First-principles data

Be/Ti co-substituted AlN in the layered hexagonal phase, kept flat, with cation-site fractions of 16.7% and 16.7%, respectively, fully relaxed, single Al<sub>32</sub>Be<sub>8</sub>Ti<sub>8</sub>N<sub>48</sub> SQS by r²SCAN+rVV10 → mean Bader charge of Al 2.52 e, mean Bader charge of Be 1.75 e, mean Bader charge of Ti 2.05 e, mean Bader charge of N -2.32 e
bare Rh(111) surface, surface Rh atom (bonded to H and 9 Rh, and to Si of the adsorbate; 0.1 Å above the adsorbate-free surface's top heavy atom; one of 2 alike) beside intact adsorbed SiH2, surface concentration Γ = 1.01 nm⁻² by r²SCAN on r²SCAN+rVV10 geometries (remark: partly dissociated, with a bond stretched by over 18%; at best metastable, as a reacted form is lower) → Bader charge of Rh (ground state) -0.20 e, Bader charge of Rh (with the core hole, counting its charge) -0.27 e
Ru (P6<sub>3</sub>/mmc, No. 194), Cu_Ru + H_i defect complex, supercell of 96 sites, pair distance 3.56 Å, 2 shared host neighbours, H with 6 neighbouring Ru by DFT (r2SCAN) → shortest H-Ru distance 1.92 Å
additional rhodium atom in the amorphous MgSiO<sub>3</sub> matrix, net charge 0, mean of the cells by DFT (r2SCAN) (remark: a learned potential made the glass) → Bader charge of Rh (at the start of migration) -0.09 e, net spin moment (at the start of migration) 1 μB, distance from Rh to its nearest atom (at the start of migration) 2.04 Å, strain energy of the glass (at the start of migration) 0.67 eV